{"formula": "TiTa2Ir", "sg": "P4_2/mmc", "xc": "PET-OMat-S (machine-learned potential)", "single-crystal elastic constant C44 [GPa]": 61.86, "Poisson's ratio (Hill)": 0.326, "vL (polycrystal) [km/s]": 4.683, "transverse sound velocity vt of the polycrystalline aggregate [km/s]": 2.380, "Debye temperature from elastic constants [K]": 309.9}
{"formula": "HfNi2As2", "sg": "P-3m1", "xc": "PET-OMat-S (machine-learned potential)", "single-crystal elastic constant C44 [GPa]": 3.51, "Poisson's ratio (Hill)": 0.440}
{"formula": "InSbCl6", "sg": "P312", "xc": "PET-MAD-S 1.6+D3(BJ) (machine-learned potential)", "single-crystal elastic constant C44 [GPa]": 2.28, "Poisson's ratio (Hill)": 0.315}
{"formula": "TiIrZnAl", "sg": "F-43m", "xc": "PBEsol", "single-crystal elastic constant C44 [GPa]": 118.9, "Poisson's ratio (Hill)": 0.377}
{"formula": "MgRuAs", "sg": "P-62m", "xc": "MACE-MPA-0 (machine-learned potential)", "single-crystal elastic constant C44 [GPa]": 38.00, "Poisson's ratio (Hill)": 0.343, "vL (polycrystal) [km/s]": 5.289, "transverse sound velocity vt of the polycrystalline aggregate [km/s]": 2.587, "Debye temperature from elastic constants [K]": 344.1}
{"formula": "NaCd2GaO4", "sg": "I-42m", "xc": "MACE-MPA-0 (machine-learned potential)", "single-crystal elastic constant C44 [GPa]": 42.51, "Poisson's ratio (Hill)": 0.360, "vL (polycrystal) [km/s]": 4.597, "transverse sound velocity vt of the polycrystalline aggregate [km/s]": 2.152, "Debye temperature from elastic constants [K]": 290.7}
{"formula": "Si5Sn", "sg": "P3m1", "xc": "PBEsol", "single-crystal elastic constant C44 [GPa]": 43.17, "Poisson's ratio (Hill)": 0.263, "Vickers hardness (empirical model) [GPa]": 6.718, "vL (polycrystal) [km/s]": 6.535, "transverse sound velocity vt of the polycrystalline aggregate [km/s]": 3.708, "Debye temperature from elastic constants [K]": 437.0}
{"formula": "Mg2HfZrCu4", "sg": "P4/mmm", "xc": "PET-MAD-S 1.6 (machine-learned potential)", "single-crystal elastic constant C44 [GPa]": 62.18, "Poisson's ratio (Hill)": 0.299, "vL (polycrystal) [km/s]": 4.613, "transverse sound velocity vt of the polycrystalline aggregate [km/s]": 2.471, "Debye temperature from elastic constants [K]": 326.9}